Calculated properties

Q: What does r²SCAN give for an O atom (bonded to 2 Ga and 1 Zn; 3.04 Å from the defect) at an O vacancy with one H 2.9 Å away (charge -1; as H on metal; the missing O was bonded to 3 Ga; the metals nearest to the vacant site are Ga at 1.6 Å, Ga at 1.6 Å, Ga at 2.1 Å, Ga at 3.4 Å and Ga at 3.4 Å) in amorphous Ga-Zn-O with Ga:Zn = 5:1 (remark: such values missed their lab check; a learned potential made the glass; metals trap two of the electrons)?
A: The nuclear quadrupole coupling constant C_Q of ¹⁷O is 4.32 MHz and the η (EFG) is 0.70.

Q: What does r²SCAN give for an O atom (bonded to 1 In, 1 Ga and 1 Zn; 2.14 Å from the defect) at interstitial H (charge -1; as a hydroxyl; nearest metals Zn at 2.5 Å, Ga at 2.5 Å, Zn at 2.5 Å, Ga at 2.7 Å and Zn at 3.0 Å) in amorphous In-Ga-Zn oxide (In:Ga:Zn = 1:3:6) (remark: such values missed their lab check; a learned potential made the glass; metals trap two of the electrons, and in HSE06 such forms are almost never as stable as charge +1; includes a lasting rearrangement of the glass)?
A: The nuclear quadrupole coupling constant C_Q of ¹⁷O is 4.46 MHz and the η (EFG) is 0.20.

Task: estimate the LAK on r2SCAN geometries result for an O atom (of a hydroxyl; neighbours Zn at 2.07 Å (which has 4 O), In at 2.22 Å (6 O), In at 2.35 Å (6 O); H at 0.974 Å; 0.97 Å from the defect) at interstitial H (charge +1; as a hydroxyl; nearest metals Zn at 2.4 Å, In at 2.5 Å, Zn at 2.5 Å, In at 2.6 Å and Zn at 3.0 Å) in amorphous In-Zn-O with In:Zn = 1:3 (remark: such values missed their lab check; a learned potential made the glass).
Answer: nuclear quadrupole coupling constant C_Q of ¹⁷O -6.01 MHz and η (EFG) 0.36

Q: What does HSE06 on r2SCAN geometries give for an O atom (bonded to 3 In and 1 Ga; 3.63 Å from the defect) at interstitial H (charge -1; as a hydroxyl; nearest metals Ga at 2.4 Å, Ga at 2.6 Å, In at 2.6 Å, Ga at 2.7 Å and In at 3.0 Å) in amorphous In-Ga-O with In:Ga = 1:2 (remark: such values missed their lab check; a learned potential made the glass; metals trap two of the electrons, and in HSE06 such forms are almost never as stable as charge +1)?
A: The nuclear quadrupole coupling constant C_Q of ¹⁷O is -2.58 MHz.